| compound | system | method | remark | result |
|---|---|---|---|---|
| perovskite polymorph of BaSnO<sub>3</sub> | (110) film at -2% biaxial strain, space group Imma | DFT-PBEsol | not checked against measurements; functionals give different space groups | ΔE<sub>strain</sub> relative to the unstrained structure 51.1 meV per formula unit; average in-plane stress (tensile positive) -6.1 GPa |
| baddeleyite (ZrO<sub>2</sub>) | Ru incorporated on the Zr sublattice (Ru<sub>Zr</sub>), net spin 2 μB at charge +2 and 3 μB at charge +1 | HISS | the spin is unsure; a lower electronic state was found; such values missed their lab check | Franck–Condon relaxation energy in charge state +2 after a vertical transition from charge state +1 0.99 eV; S<sub>HR</sub> in charge state +2, from the geometry of charge state +1 23; effective vibrational energy ħΩ of the charge +2 state along the +2/+1 configuration coordinate 36 meV; Franck–Condon relaxation energy in charge state +1 after a vertical transition from charge state +2 1.74 eV; S<sub>HR</sub> in charge state +1, from the geometry of charge state +2 57; effective vibrational energy ħΩ of the charge +1 state along the +2/+1 configuration coordinate 27 meV |
| stepped 4H-SiC(000-1) surface with bilayer steps, H-terminated except at the reaction site | reaction SiF4(g) → SiF3* + F* (dissociative adsorption; SiF3 goes to the C atom and F to the Si atom) at an atom of a step's edge and a top atom bonded to it (bare Si and bare C), 2.62 nm² cell | r²SCAN+rVV10 | - | Si-C bond length of the newly formed bond in the product 1.81 Å; F-Si bond length of the newly formed bond in the product 1.62 Å |
| AlCl_ads on cobalt (0001) | - | detailed balance with unit sticking on optB88-vdW//rev-vdW-DF2 | the same calculation in rev-vdW-DF2 missed its lab check on binding energies | lg(k<sub>des</sub>/s⁻¹) at T = 200 °C -11.7; lg(k<sub>des</sub>/s⁻¹) at T = 300 °C -7.0; lg(k<sub>des</sub>/s⁻¹) at T = 400 °C -3.7 |